First-principles data

When Ni₃In₂Ge in P6/mmm (lattice fixed to that of Ni₃In₂Sn) is calculated with r2SCAN meta-GGA, the average nearest-neighbor distance is 2.609 Å and the average nearest-neighbor distance at the 6-coordinate Ge site is 2.585 Å.

We ran PET-OMat-S (machine-learned potential) on Ba₆PtAg in Amm2 and found that its enthalpy of formation is -0.29 eV per atom.

When Mg3S2Se in Immm is calculated with PBEsol+D3(BJ), the enthalpy of formation is -1.52 eV per atom.

When Ca₄OS₃ in Pmn2₁ (sheared by +2.4% between the [100] and [010] axes) is calculated with r2SCAN meta-GGA, the total energy per atom referenced to zero strain is 0.110 meV per atom and the shear stress component is 0.058 GPa.